PBE+D3 gives LuAl3O6 [R3, No. 146] (+2.25% biaxial strain in the (11-20) plane) a conduction-band effective mass of 0.35 mₑ.
DFT (LDA) gives spinel Ni3O4 a density of states within about 0.4 eV of the Fermi energy of 0.624 states/eV per atom.